Task: estimate the r²SCAN+SOC result for CeCo9Si4 (No. 140).
Answer: mL(Si) with spins along the c direction -0.003 μ_B and Si orbital moment for magnetization along the a axis -0.002 μ_B

Q: What does r²SCAN+SOC give for ScCoRuAl (No. 216)?
A: The orbital magnetic moment of scandium with spins along [1 −1 1] is -0.006 μ_B, the orbital magnetic moment of cobalt with spins along [1 −1 1] is 0.046 μ_B, the orbital magnetic moment of ruthenium with spins along [1 −1 1] is 0.005 μ_B, the orbital magnetic moment of scandium with spins along [110] is -0.005 μ_B and the orbital magnetic moment of cobalt with spins along [110] is 0.043 μ_B.

Task: estimate the r²SCAN+SOC result for CrRhAs (No. 189).
Answer: orbital contribution to the Rh magnetic moment with spins oriented along [1 −0.14 0] 0.005 μ_B

Task: estimate the r²SCAN+SOC result for ScCo2Zn4 (No. 139).
Answer: orbital magnetic moment of cobalt with spins along [1 −1 0] 0.081 μ_B

Q: What does r²SCAN+SOC give for Ba2Fe4AsP3 (No. 38)?
A: The mL(Fe) with spins along the c direction is 0.056 μ_B and the Fe orbital moment for magnetization along the a axis is 0.057 μ_B.

Task: estimate the r²SCAN+SOC result for zinc manganese oxide (No. 88).
Answer: mL(Mn) with spins along the c direction 0.001 μ_B and Mn orbital moment for magnetization along the a axis -0.013 μ_B

Q: What does r²SCAN+SOC give for MnAu5Bi (No. 123)?
A: The mL(Mn) with spins along the c direction is -0.005 μ_B and the orbital moment μL of Mn for b-axis magnetisation is -0.015 μ_B.

Q: What does r²SCAN+SOC give for CuZn2MnS4 (No. 121)?
A: The mL(Mn) with spins along the c direction is 0.005 μ_B and the Mn orbital moment for magnetization along the a axis is -0.001 μ_B.

Task: estimate the r²SCAN+SOC result for MnFeZn2 (No. 65).
Answer: orbital moment μL of Mn for b-axis magnetisation 0.011 μ_B, orbital moment μL of Fe for b-axis magnetisation 0.049 μ_B, orbital moment μL of Zn for b-axis magnetisation -0.002 μ_B, mL(Mn) with spins along the c direction 0.010 μ_B, mL(Fe) with spins along the c direction 0.054 μ_B and mL(Zn) with spins along the c direction -0.003 μ_B

Task: estimate the r²SCAN+SOC result for TaFe2Pd (P4/mmm).
Answer: mL(Fe) with spins along the c direction 0.056 μ_B and Pd orbital moment for magnetization along the a axis 0.002 μ_B

Q: What does r²SCAN+SOC give for BaCrRuP2 (No. 119)?
A: The mL(Cr) with spins along the c direction is 0.017 μ_B and the Cr orbital moment for magnetization along the a axis is 0.006 μ_B.

Q: What does r²SCAN+SOC give for MgMnAs (No. 129)?
A: The orbital contribution to the Mn magnetic moment with spins oriented along [0 0.89 1] is 0.020 μ_B and the Mn orbital moment for magnetization along the a axis is 0.019 μ_B.

Q: What does r²SCAN+SOC give for Mn2Ga (No. 139)?
A: The mL(Mn) with spins along the c direction is 0.010 μ_B and the Mn orbital moment for magnetization along the a axis is 0.010 μ_B.

Q: What does r²SCAN+SOC give for Ba2NiPt (No. 160)?
A: The mL(Ni) with spins along the c direction is 0.074 μ_B, the mL(Pt) with spins along the c direction is 0.035 μ_B and the Pt orbital moment for magnetization along the a axis is 0.018 μ_B.

Q: What does r²SCAN+SOC give for Ba2Mn(OH)6 (No. 14)?
A: The orbital moment μL of Mn for b-axis magnetisation is 0.002 μ_B and the orbital contribution to the Mn magnetic moment with spins oriented along [−0.23 0 1] is 0.002 μ_B.

Q: What does r²SCAN+SOC give for MnVSb2O8 (No. 65)?
A: The orbital contribution to the Mn magnetic moment with spins oriented along [0.02 1 0] is -0.026 μ_B, the orbital contribution to the V magnetic moment with spins oriented along [0.02 1 0] is -0.035 μ_B and the mL(Mn) with spins along the c direction is -0.005 μ_B.

Task: estimate the r²SCAN+SOC result for FePd5Au6 (No. 71).
Answer: Fe orbital moment for magnetization along the a axis 0.006 μ_B and orbital moment μL of Fe for b-axis magnetisation 0.052 μ_B

Q: What does r²SCAN+SOC give for RhPt4 (No. 166)?
A: The mL(Rh) with spins along the c direction is 0.071 μ_B and the Rh orbital moment for magnetization along the a axis is 0.039 μ_B.

Task: estimate the r²SCAN+SOC result for TiMnCo2Pt2Al2 (No. 115).
Answer: mL(Ti) with spins along the c direction -0.027 μ_B, mL(Mn) with spins along the c direction 0.031 μ_B, mL(Pt) with spins along the c direction 0.029 μ_B, Ti orbital moment for magnetization along the a axis -0.052 μ_B and Mn orbital moment for magnetization along the a axis 0.037 μ_B

Task: estimate the r²SCAN+SOC result for MnFeIr4Ga2 (No. 123).
Answer: mL(Mn) with spins along the c direction 0.057 μ_B, mL(Fe) with spins along the c direction 0.093 μ_B, mL(Ir) with spins along the c direction 0.032 μ_B, Mn orbital moment for magnetization along the a axis 0.059 μ_B, Fe orbital moment for magnetization along the a axis 0.099 μ_B and Ir orbital moment for magnetization along the a axis 0.031 μ_B

Task: estimate the r²SCAN+SOC result for Zr2FeCo6 (No. 12).
Answer: orbital contribution to the Zr magnetic moment with spins oriented along [−0.64 0 1] -0.022 μ_B, orbital contribution to the Fe magnetic moment with spins oriented along [−0.64 0 1] 0.056 μ_B and orbital moment μL of Zr for b-axis magnetisation -0.022 μ_B

Q: What does r²SCAN+SOC give for Ba2GaRuO6 (No. 225)?
A: The mL(Ru) with spins along the c direction is -0.019 μ_B and the Ru orbital moment for magnetization along the a axis is -0.017 μ_B.

Task: estimate the r²SCAN+SOC result for Mn2IrSi (No. 216).
Answer: orbital magnetic moment of silicon with spins along [1 −1 1] -0.004 μ_B, orbital magnetic moment of iridium with spins along [110] 0.022 μ_B and orbital magnetic moment of silicon with spins along [110] 0.000 μ_B

Task: estimate the r²SCAN+SOC result for ScCrP (No. 189).
Answer: mL(Cr) with spins along the c direction -0.006 μ_B and orbital moment μL of Cr for b-axis magnetisation -0.007 μ_B

Q: What does r²SCAN+SOC give for Mn2Pd6Au (Fmmm)?
A: The Mn orbital moment for magnetization along the a axis is 0.018 μ_B and the orbital moment μL of Mn for b-axis magnetisation is 0.013 μ_B.

Q: What does r²SCAN+SOC give for CaMn2O6 (No. 12)?
A: The orbital contribution to the Mn magnetic moment with spins oriented along [0.04 0 1] is -0.014 μ_B and the orbital contribution to the Mn magnetic moment with spins oriented along [1 0 −0.02] is -0.014 μ_B.

Q: What does r²SCAN+SOC give for NbFePd6 (P4/mmm)?
A: The orbital moment μL of Fe for b-axis magnetisation is 0.070 μ_B and the mL(Fe) with spins along the c direction is 0.059 μ_B.

Q: What does r²SCAN+SOC give for FeIrP (No. 216)?
A: The orbital magnetic moment of iron with spins along [1 −1 1] is 0.055 μ_B and the orbital magnetic moment of iron with spins along [110] is 0.031 μ_B.

Q: What does r²SCAN+SOC give for Fe2ZrGe (No. 225)?
A: The Fe orbital moment for magnetization along the a axis is 0.054 μ_B.

Q: What does r²SCAN+SOC give for Cr2Ni5Rh2 (No. 12)?
A: The orbital magnetic moment of chromium with spins along [1 −1 1] is 0.016 μ_B, the orbital magnetic moment of rhodium with spins along [1 −1 1] is -0.004 μ_B, the orbital contribution to the Cr magnetic moment with spins oriented along [0.10 1 0.26] is 0.007 μ_B and the orbital contribution to the Rh magnetic moment with spins oriented along [0.10 1 0.26] is -0.001 μ_B.

Task: estimate the r²SCAN+SOC result for Co2Rh2Pt (C2/m).
Answer: orbital contribution to the Co magnetic moment with spins oriented along [1 0 0.06] 0.088 μ_B, orbital contribution to the Rh magnetic moment with spins oriented along [1 0 0.06] 0.064 μ_B, orbital contribution to the Pt magnetic moment with spins oriented along [1 0 0.06] 0.042 μ_B, orbital moment μL of Co for b-axis magnetisation 0.088 μ_B, orbital moment μL of Rh for b-axis magnetisation 0.054 μ_B and orbital moment μL of Pt for b-axis magnetisation 0.087 μ_B

Q: What does r²SCAN+SOC give for CaCo5Zn7 (No. 44)?
A: The mL(Ca) with spins along the c direction is -0.004 μ_B and the orbital moment μL of Ca for b-axis magnetisation is -0.002 μ_B.